Formula & Space group & Theory & Remark & Result \\
\hline
IrAu2CdZn4 & R-3m & MACE-MPA-0 (machine-learned potential) & - & elastic constant C11 159.1 GPa; elastic constant C12 99.96 GPa; elastic constant C13 63.29 GPa; elastic constant C33 159.9 GPa; elastic constant C44 8.74 GPa \\
BiAlSb$_2$ (bismuth aluminum antimonide) & P-4m2, no. 115 & r²SCAN+rVV10 & doubtful: the cell is unstable against strain in DFT & elastic constant C11 55.59 GPa; elastic constant C12 28.79 GPa; elastic constant C13 40.20 GPa; elastic constant C33 70.44 GPa; elastic constant C44 -27.41 GPa \\
Ta & Fm-3m & rev-vdW-DF2 & doubtful: the cell is unstable against strain in DFT & elastic constant C11 112.0 GPa; elastic constant C12 242.2 GPa; elastic constant C44 53.51 GPa \\
CoPt$_2$Si$_6$ (cobalt platinum silicide) & P-3m1, no. 164 & MACE-MPA-0 (machine-learned potential) & - & elastic constant C11 166.8 GPa; elastic constant C12 135.8 GPa; elastic constant C13 139.5 GPa; elastic constant C33 229.5 GPa; elastic constant C44 2.68 GPa \\